Calculated properties

K2RuO2Cl4 (space group I4/mmm) / vdW-DF-cx / enthalpy of formation: -1.37 eV atom⁻¹
C2 Ti3 (space group P-3m1) / r2SCAN meta-GGA / enthalpy of formation: -0.90 eV atom⁻¹
Br3 Ca3 Sb1 (space group Pm-3m) / r2SCAN+D3(BJ) / enthalpy of formation: -2.08 eV atom⁻¹
H1 I2 K1 (space group I4/mcm) / r2SCAN+D3(BJ)-ATM (remark: doubtful: it includes the strain energy of another functional's geometry) / enthalpy of formation: -1.04 eV atom⁻¹
Ba1 Lu1 Te2 (space group R-3m) / MS2 (remark: doubtful: it includes the strain energy of another functional's geometry) / enthalpy of formation: -1.50 eV atom⁻¹
In2NP (space group Pmn21) / DFT (PBEsol) / enthalpy of formation: 0.03 eV atom⁻¹
Hf1 O4 Ta1 (space group I41md) / HSE06 hybrid DFT / enthalpy of formation: -3.02 eV atom⁻¹
Fe2 O5 (space group C2/m) / DFT (PBEsol) (remark: not the ground state) / enthalpy of formation: -0.92 eV atom⁻¹